At the AM05 level, Ag1 Fe1 O2 in I-42d, #122 shows a net moment of 0.00 μB per atom.

At the HSE06 level, chalcopyrite CuAlSe2 in I-42d, #122 (+1% biaxial strain in the (100) plane) shows a calculated smallest direct gap of 2.253 eV. As measured, unstrained CuAlSe2 (I-42d) has a band gap of 2.6 eV.